Q: What does DFT (PBEsol) give for the band of the antisymmetric C-H stretch of CH3 bonded to N (mixed with the antisymmetric C-H stretch of CH3 bonded to C; the higher in wavenumber of 2 such; 6 modes per cell) at the reacting site after the step Hf(NEtMe)4 → Hf(NEtMe)3* + NEtMe* on clean silicon (100) surface with p(2×2) dimer buckling (1.2 nm² surface cell) (remark: the product may have lower forms)?
A: The mean length of the stretching bonds is 1.106 Å.

Q: What does rev-vdW-DF2 give for the band of the N-H stretch of weakly hydrogen-bonded NH2 bonded to Hf and Si (the lower in wavenumber of 2 such; one mode per cell) at the reacting site after the step N-HfCl3* + NH3 → N-HfCl2(NH2)* + HCl (earlier: HfCl4 binds at N-H and loses Cl as HCl) on β-Si₃N₄(0001) surface terminated with 6.0 NH₂ and 6.0 NH per nm² (1.5 nm² surface cell) (remark: the product may have lower forms)?
A: The mean length of the stretching bonds is 1.033 Å.

Q: What does r2SCAN+rVV10 give for the band of the antisymmetric C-H stretch of CH3 bonded to N (the higher in wavenumber of 2 such; 3 modes per cell) at the reacting site before the step O-H* + O-Hf(NEtMe)3* → (O)2Hf(NEtMe)2* + HNEtMe (earlier: Hf(NEtMe)4 binds at O-H and loses NEtMe as HNEtMe) on amorphous SiO₂ with 4.1 OH/nm² (1.5 nm² surface cell) (remark: one small patch, and a learned potential made the glass)?
A: The mean length of the stretching bonds is 1.093 Å and the Cartesian force constant between the bond's two atoms (along the bond) is 29.8 eV/Å².

Task: estimate the DFT (PBEsol) result for the band of the Si-Cl stretch of Cl bonded to Si (one mode per cell) at the reacting site before the step Cl* + H* → HCl(g) (with both atoms from the first of two neighbouring top atoms that aren't dimerised (SiH-Cl and SiH-H); each site atom also has an outer H) on otherwise H-covered Ge(001)-2×1, with its top layer of Si (2.6 nm² cell).
Answer: mean length of the stretching bonds 2.077 Å